DFT results

According to PBEsol on HSE06 geometries, a nitrogen atom occupying an oxygen lattice site paired with an yttrium atom occupying a hafnium lattice site in monoclinic HfO<sub>2</sub> (P2<sub>1</sub>/c) (charge -1, spin 1/2, on the O site with 4 Hf at a mean 2.20 Å, about C1 symmetry, nucleus: Hf with 6 O at 2.04 to 2.30 Å and 1 N at 2.15 Å, 2.15 Å from the atom with the most spin) (remark: this charge is never the stable one; the isotropic part lacks core polarization) has an isotropic ¹⁷⁷Hf hyperfine coupling a of -14.8 MHz and an axial ¹⁷⁷Hf hyperfine coupling b (A∥ = a + 2b) of 0.82 MHz. According to r2SCAN on HSE06 geometries, Ga on Hf's site next to Y on Zr's site in HfZrO4 (Pc) (polar orthorhombic phase, Hf and Zr in alternate (001) planes, charge -1, spin 1/2, about C1 symmetry, nucleus: Hf with 7 O at 2.03 to 2.29 Å, 2.29 Å from the atom with the most spin) (remark: this charge is never the stable one; the isotropic part lacks core polarization) has an isotropic ¹⁷⁷Hf hyperfine coupling a of -15.2 MHz and an axial ¹⁷⁷Hf hyperfine coupling b (A∥ = a + 2b) of -0.48 MHz.